First-principles data

Within HSE06, a neutral O interstitial in CdZnS2 (P-4m2) (32-atom cell, from the pure elements) (remark: doubtful: it includes the strain energy of another functional's geometry) is found to have a ΔE_f of 0.47 eV.